We ran r2SCAN+rVV10 on AuAlSe2 in Ibam and found that its field gradient Vzz (Al) is 0.93 ×10²¹ V/m², its field gradient's asymmetry (Al) is 0.78, its quadrupole coupling size (Al) is 3.29 MHz, its highest NQR line (Al) is 0.903 MHz, its field gradient Vzz (Se) is 8.31 ×10²¹ V/m² and its field gradient's asymmetry (Se) is 0.50.

When orthorhombic C12H8CdN10S2 in Aea2, no. 41 is calculated with r2SCAN+rVV10, the mean Bader charge (Cd) is 1.36 e, the mean Bader charge (C) is 0.71 e, the mean Bader charge (N) is -1.14 e, the mean Bader charge (H) is 0.15 e and the mean Bader charge (S) is 0.19 e.